Simulation summary

We ran r2SCAN+rVV10 on Sr3In2Ge (Cmcm) and found that its shear modulus G is 24 GPa and its elastic modulus is 58 GPa.
When cupromolybdite (Mo<sub>2</sub>Cu<sub>3</sub>O<sub>9</sub>) is calculated with r2SCAN+U with independent particles and r2SCAN+U's gap, at long wavelengths, the IPA birefringence Δn(0) in the static limit is 0.058 and the long-wavelength refractive index (IPA) is 2.18.
When orthorhombic Pb<sub>3</sub>La<sub>7</sub>O<sub>2</sub> (Cmmm) is calculated with the Boltzmann equation for a metal (on r2SCAN's electron-phonon coupling, with PBEsol's spin-orbit correction), the electron mean free path λ at 300 K (r2SCAN, with any SOC correction) is 2.9 nm, the electron-phonon resistivity ρ<sub>e</sub>-ph at T = 300 K is 75.53 μΩ-cm, the 300 K resistivity of 8-nm-wide square nanowires from r2SCAN, corrected for spin-orbit interaction where applicable is 63.0 μΩ-cm, the r2SCAN Drude scattering time τ of electrons at 300 K, including any SOC correction is 7.1 fs, the resistivity along the most resistive direction divided by that along the least resistive (r²SCAN, any spin-orbit correction included) is 2.71 and the r2SCAN electron-phonon resistivity at 300 K in the lowest-resistivity direction, including any SOC correction is 54.65 μΩ-cm.
When monoclinic MoWO<sub>4</sub> (P2<sub>1</sub>/c) is calculated with r2SCAN+U, the volume per atom is 11.7 Å3/atom.
We ran r2SCAN+rVV10 on a (102) slab of tetragonal InLa<sub>2</sub>Te (P4/mmm) and found that its surface energy σ is 0.78 J/m².
When a (111) slab of orthorhombic InLuO<sub>3</sub> (Ibca) is calculated with r2SCAN, the ionization potential (IP) is 6.06 eV.
We ran r2SCAN+rVV10 on orthorhombic barium digermanate (Cmce) and found that its maximum acousto-optical figure of merit n⁶p²/(ρv³) for longitudinal sound waves is 1.63 10⁻¹⁵ s³/kg, its max. Brillouin FOM (n⁷p²/ρv) is 45.7 10⁻⁹ m² s/kg, its pressure coefficient of the mean refractive index is 1.67 10⁻³ per GPa and its maximum stress-optic constant C is 2.22 per TPa.
When zinc-blende ZnS (F-43m) is calculated with r2SCAN+rVV10, the maximum acousto-optical figure of merit n⁶p²/(ρv³) for longitudinal sound waves is 2.00 10⁻¹⁵ s³/kg, the max. Brillouin FOM (n⁷p²/ρv) is 75.7 10⁻⁹ m² s/kg, the pressure coefficient of the mean refractive index is 0.53 10⁻³ per GPa and the maximum stress-optic constant C is 18.83 per TPa.
We ran r2SCAN0 on orthorhombic Rh<sub>2</sub>CaO<sub>4</sub> (Pnma) and found that its electronic dielectric constant is 5.72, its frequency of the lowest-lying optic mode at the zone centre is 103 cm⁻¹ and its highest Γ-point phonon frequency including LO–TO splitting is 741 cm⁻¹.
We ran r2SCAN on K2PbIn2O6 (Cmcm) and found that its volume per atom is 16.1 Å3/atom.
When orthorhombic Ga<sub>6</sub>Co<sub>5</sub> (Immm) is calculated with PBEsol, the incompressibility is 178 GPa.
We ran r2SCAN on rhombohedral Ti<sub>3</sub>N<sub>2</sub> (R-3c) and found that its incompressibility is 241 GPa.